Calculated properties

1. Fr3As(0001) [P63/mmc, no. 194], slab thickness = 17.0 Å: r2SCAN+D3(BJ)+SOC (remark: doubtful) work function φ 1.62 eV
2. Sc2HfCu, (110) film, about 9 Å thick (on the ordered crystal's own axes), with Au for the outermost Cu: HISS work function φ 3.40 eV